Simulation summary

Ca$_{5}$Zn$_{2}$Sn$_{5}$ (space group Immm) by r2SCAN -> Im ε$_{inter}$ at ħω = 3 eV 16, Im ε$_{inter}$ at ħω = 5 eV 5.2
Pt$_{3}$Cu$_{5}$ (space group Cmmm) by r2SCAN -> Im ε$_{inter}$ at ħω = 0.5 eV 68, Im ε$_{inter}$ at ħω = 0.75 eV 37, Im ε$_{inter}$ at ħω = 1 eV 31, Im ε$_{inter}$ at ħω = 1.25 eV 27, Im ε$_{inter}$ at ħω = 1.5 eV 24, Im ε$_{inter}$ at ħω = 2 eV 20
HfZrC (space group C2/m) by r2SCAN -> Im ε$_{inter}$ at ħω = 3 eV 8.5, Im ε$_{inter}$ at ħω = 5 eV 8.4
Sc$_{2}$Pd$_{4}$GeSi (space group Amm2) by r2SCAN -> Im ε$_{inter}$ at ħω = 0.5 eV 26, Im ε$_{inter}$ at ħω = 0.75 eV 39, Im ε$_{inter}$ at ħω = 1 eV 27, Im ε$_{inter}$ at ħω = 1.25 eV 23, Im ε$_{inter}$ at ħω = 1.5 eV 24, Im ε$_{inter}$ at ħω = 2 eV 18
Ta3S4 (space group P63/m) by r2SCAN -> Im ε$_{inter}$ at ħω = 3 eV 11, Im ε$_{inter}$ at ħω = 5 eV 6.8
Ba$_{3}$Au$_{4}$Bi$_{2}$ (space group C2/m) by r2SCAN+rVV10 -> Im ε$_{inter}$ at ħω = 0.5 eV 22, Im ε$_{inter}$ at ħω = 0.75 eV 14, Im ε$_{inter}$ at ħω = 1 eV 10, Im ε$_{inter}$ at ħω = 1.25 eV 9.6, Im ε$_{inter}$ at ħω = 1.5 eV 11, Im ε$_{inter}$ at ħω = 2 eV 16
Pt$_{5}$InSb (space group P4/mmm) by r2SCAN -> Im ε$_{inter}$ at ħω = 0.5 eV 48, Im ε$_{inter}$ at ħω = 0.75 eV 30, Im ε$_{inter}$ at ħω = 1 eV 62, Im ε$_{inter}$ at ħω = 1.25 eV 69, Im ε$_{inter}$ at ħω = 1.5 eV 47, Im ε$_{inter}$ at ħω = 2 eV 34
Nb$_{3}$Au (space group P4/mmm) by r2SCAN -> Im ε$_{inter}$ at ħω = 0.5 eV 84, Im ε$_{inter}$ at ħω = 0.75 eV 52, Im ε$_{inter}$ at ħω = 1 eV 45, Im ε$_{inter}$ at ħω = 1.25 eV 44, Im ε$_{inter}$ at ħω = 1.5 eV 35, Im ε$_{inter}$ at ħω = 2 eV 24
Nb3V3Ir2 (space group R32) by r2SCAN -> Im ε$_{inter}$ at ħω = 3 eV 17, Im ε$_{inter}$ at ħω = 5 eV 14
Mg$_{4}$In$_{2}$Ga (space group Cmcm) by r2SCAN -> Im ε$_{inter}$ at ħω = 3 eV 9.2, Im ε$_{inter}$ at ħω = 5 eV 1.5
La$_{2}$NiPt$_{3}$P$_{4}$ (space group P$\bar{4}$m2) by r2SCAN -> Im ε$_{inter}$ at ħω = 0.5 eV 37, Im ε$_{inter}$ at ħω = 0.75 eV 33, Im ε$_{inter}$ at ħω = 1 eV 30, Im ε$_{inter}$ at ħω = 1.25 eV 19, Im ε$_{inter}$ at ħω = 1.5 eV 17, Im ε$_{inter}$ at ħω = 2 eV 14
LaMgCuGa$_{2}$ (space group I$\bar{4}$m2) by r2SCAN -> Im ε$_{inter}$ at ħω = 0.5 eV 36, Im ε$_{inter}$ at ħω = 0.75 eV 34, Im ε$_{inter}$ at ħω = 1 eV 22, Im ε$_{inter}$ at ħω = 1.25 eV 16, Im ε$_{inter}$ at ħω = 1.5 eV 19, Im ε$_{inter}$ at ħω = 2 eV 16
NdTe$_{2}$Se (space group Cmcm) by r2SCAN+rVV10 -> Im ε$_{inter}$ at ħω = 3 eV 3.2, Im ε$_{inter}$ at ħω = 5 eV 10
Ba$_{2}$Pd$_{3}$In (space group R$\bar{3}$m) by r2SCAN -> Im ε$_{inter}$ at ħω = 3 eV 9.5, Im ε$_{inter}$ at ħω = 5 eV 6.3
SrCaSbF$_{2}$ (space group I4mm) by r2SCAN -> Im ε$_{inter}$ at ħω = 3 eV 0.06, Im ε$_{inter}$ at ħω = 5 eV 7.3
Ba2InGa2Sb4 (space group C2/m) by r2SCAN+rVV10 -> Im ε$_{inter}$ at ħω = 3 eV 15, Im ε$_{inter}$ at ħω = 5 eV 7.6
Ba2CaSn2Sb4 (space group C2/m) by r2SCAN+rVV10 -> Im ε$_{inter}$ at ħω = 3 eV 16, Im ε$_{inter}$ at ħω = 5 eV 6.9
ScPTe (space group Pmm2) by r2SCAN+rVV10 -> Im ε$_{inter}$ at ħω = 3 eV 11, Im ε$_{inter}$ at ħω = 5 eV 8.4
Sc2Pd3Ag3 (space group P63/mmc) by r2SCAN -> Im ε$_{inter}$ at ħω = 3 eV 14, Im ε$_{inter}$ at ħω = 5 eV 5.6
Ta$_{4}$SiTe$_{4}$ (space group Pbam) by r2SCAN+rVV10 -> Im ε$_{inter}$ at ħω = 0.5 eV 5.9, Im ε$_{inter}$ at ħω = 0.75 eV 4.6, Im ε$_{inter}$ at ħω = 1 eV 5.4, Im ε$_{inter}$ at ħω = 1.25 eV 10, Im ε$_{inter}$ at ħω = 1.5 eV 12, Im ε$_{inter}$ at ħω = 2 eV 13
LiThPt$_{2}$Ga$_{2}$ (space group P$\bar{3}$m1) by r2SCAN -> Im ε$_{inter}$ at ħω = 0.5 eV 100, Im ε$_{inter}$ at ħω = 0.75 eV 54, Im ε$_{inter}$ at ħω = 1 eV 32, Im ε$_{inter}$ at ħω = 1.25 eV 28, Im ε$_{inter}$ at ħω = 1.5 eV 22, Im ε$_{inter}$ at ħω = 2 eV 11
Pd9PtSn2 (space group P4/mmm) by r2SCAN -> Im ε$_{inter}$ at ħω = 0.5 eV 110, Im ε$_{inter}$ at ħω = 0.75 eV 58, Im ε$_{inter}$ at ħω = 1 eV 53, Im ε$_{inter}$ at ħω = 1.25 eV 44, Im ε$_{inter}$ at ħω = 1.5 eV 32, Im ε$_{inter}$ at ħω = 2 eV 22
Pd$_{2}$Cu$_{2}$Ag$_{2}$Au (space group C2/m) by r2SCAN -> Im ε$_{inter}$ at ħω = 3 eV 9.4, Im ε$_{inter}$ at ħω = 5 eV 4.5
BaCuSi$_{2}$ (space group Pmmn) by r2SCAN -> Im ε$_{inter}$ at ħω = 0.5 eV 10, Im ε$_{inter}$ at ħω = 0.75 eV 8.4, Im ε$_{inter}$ at ħω = 1 eV 11, Im ε$_{inter}$ at ħω = 1.25 eV 14, Im ε$_{inter}$ at ħω = 1.5 eV 12, Im ε$_{inter}$ at ħω = 2 eV 12